First-principles data

compound	space group	case	experimental value	theory	remark	formation energy [eV/atom]
InScAsI	P-6m2	-	-	rev-vdW-DF2	-	-0.67
AlInSe3	R-3c, rhombohedral	-	-	rSCAN	doubtful: it includes the strain energy of another functional's geometry	-0.66
TaSbO5	C2/m, monoclinic	-	-	DFT-PBE	-	-2.05
Ga4P2AsSb	P-42m, tetragonal	-	-	PBE+D3(BJ)	-	-0.26
YTe	P-6m2, hexagonal	-	-	DFT (LDA)	-	-1.41
Cu7LiO4	C2/m, monoclinic	-	-	MACE-MPA-0 (machine-learned potential)	-	-0.67
Al2Ni	P-3m1, trigonal	-	-	DFT-PBEsol	-	-0.31
PdPtNa4C4	P-3m1, trigonal	-	-	PET-OMat-S (machine-learned potential)	-	-0.06
rock-salt ZrC	Fm-3m	-	formation enthalpy = -45 kcal/mol (NaCl type)	DFT-r2SCAN	doubtful: it includes the strain energy of another functional's geometry	-1.07
Fe2BiScO6	R3, rhombohedral	-	-	r2SCAN+rVV10	not the ground state	-2.08
Sn2CuNi3	P-6m2, hexagonal	-	-	DFT (LDA)	-	0.00
CaIn2Te4	I-4	-	-	AM05	-	-0.60
CuBr	P63/mmc, hexagonal	-	CuBr (F-43m): formation enthalpy = -105 kJ/mol (single crystal, 298.15 K)	MS2	-	-0.14
Ga3PAsSb	P3m1, trigonal	-	-	DFT-r2SCAN	doubtful: it includes the strain energy of another functional's geometry	-0.35
ZrHfH4	Fd-3m, cubic	-	-	DFT-PBEsol	-	-0.62
Ni2Fe3Mn3	P4mm, tetragonal	-	-	DFT-PBEsol	doubtful	0.02
HfTi2CN2	P3m1, trigonal	-	-	TPSS	doubtful: it includes the strain energy of another functional's geometry	-1.56
AlInN2	P3m1, trigonal	-	-	DFT-PBE	-	-0.53
GaBi3Br3	Pm-3m, cubic	-	-	DFT-PBE	-	-0.23
CoLaSb	P63/mmc, hexagonal	-	-	DFT-PBE	-	-0.63
Mo2W2SeTe7	P3m1, trigonal	-	-	rev-vdW-DF2	-	-0.20
ReMoTe4	-	free-standing 2D crystal	-	MACE-MPA-0 (machine-learned potential)	-	-0.13
Pt3NiGe2Si2	Pm	-	-	DFT-PBEsol	-	-0.60
Cu5Pt	C2/m, monoclinic	-	-	PBE+rVV10L	doubtful: it includes the strain energy of another functional's geometry	-0.08
Pb6S5Se	P-6m2, hexagonal	-	-	PW91	-	-0.61
Pb2TeSe	Pmc21, orthorhombic	-	-	DFT-r2SCAN	doubtful: it includes the strain energy of another functional's geometry	-0.55
ZnCr4SiC2	P-6m2, hexagonal	-	-	SevenNet-l3i5 (machine-learned potential)	-	-0.20
ScB7N8	Pmm2	-	-	DFT (LDA)	-	-1.00
Mn3Cu3CdAl5	P4mm	-	-	DFT-PBE	doubtful: it includes the strain energy of another functional's geometry	-0.17
GaB2N2P	P3m1, trigonal	-	-	DFT-r2SCAN	-	-0.47
Ni3Ca3Sr4	P63mc, hexagonal	-	-	DFT-PBE	-	-0.01
Ru4MoNb3	Pmmm, orthorhombic	-	-	DFT (LDA)	doubtful: it includes the strain energy of another functional's geometry	-0.04